DFT results

Crystal & Space group & Method & Result \\
\hline
hexagonal BaTcO$_{3}$ & - & r²SCAN & modulus of rigidity 74.2 GPa; modulus of elasticity 189 GPa; Poisson's ratio ν 0.28; density 6.94 g/cm3; hydrostatic bulk modulus 141 GPa; universal anisotropy 0.04 \\
monoclinic scandium tantalate (ScTaO$_{4}$) & P2$_{1}$/c & r²SCAN shifted to the HSE06 gap & refractive index at 589 nm for light polarized along b 2.12; refractive index n for 589 nm light polarised at 29° to the c axis 2.13; refractive index at 589 nm in a direction 52° from the a axis 2.26 \\
orthorhombic Hg1 K2 S2 & Pbcm & r²SCAN+rVV10 & ΔE$_{hull}$ 0.0 meV atom⁻¹; cohesive energy E$_{c}$ 2.75 eV/atom; density 3.83 g/cm3; DFT+SOC formation energy -1.014 eV/atom \\
triclinic C$_{15}$H$_{16}$O$_{4}$S & P-1 & r²SCAN+rVV10 & conduction-band effective mass 14.00 m_0 \\
monoclinic Ge1 In1 S4 Y1 & P2$_{1}$ & r²SCAN+rVV10 & mean Bader charge on yttrium atoms 2.04 e; mean Bader charge on indium atoms 0.76 e; mean Bader charge on germanium atoms 1.37 e; mean Bader charge on sulfur atoms -1.04 e \\
tetragonal Ag4 Ca1 La3 & P4/mmm & r²SCAN & volume-normalised absorption cross-section of a small spherical particle in water over 400–700 nm 30 μm²/μm³; volume-normalised absorption cross-section of a small spherical particle in water over 700–1350 nm 7.9 μm²/μm³ \\
tetragonal Ge1 Sb1 Zr1 & P4/nmm & r²SCAN & shortest Ge–Ge distance 2.71 angstrom; minimum Zr–Ge interatomic distance 2.89 angstrom; minimum Zr–Sb interatomic distance 2.96 angstrom \\
LaGaOS2 & Pca21 & r²SCAN & bulk modulus divided by modulus of rigidity 1.65; P-wave velocity V$_{P}$ 4.81 km/s; transverse elastic wave velocity v$_{t}$ 2.78 km/s; Debye sound velocity v$_{D}$ 3.09 km/s; Debye temperature θ$_{D}$ 338 K; minimum lattice thermal conductivity 0.78 W/(m·K) \\